Q: What does optB88-vdW//rev-vdW-DF2 give for the O-transfer step from adsorbed CH$_3$CO to the Ru(10$\bar{1}$5) surface, CH$_3$CO* → CH$_3$C* + O* (remark: the same calculation in rev-vdW-DF2 missed its lab check)?
A: The E$_a$ from the adsorbed reactant is 0.59 eV.

Task: estimate the r2SCAN+rVV10//rev-vdW-DF2 result for the reaction Al(CH3)Cl2* → AlCl2* + CH3* on Mo(321) (remark: the same calculation in rev-vdW-DF2 missed its lab check).
Answer: E$_a$ from the adsorbed reactant 0.40 eV and E$_{TS}$ − E(gas-phase reactant) -3.09 eV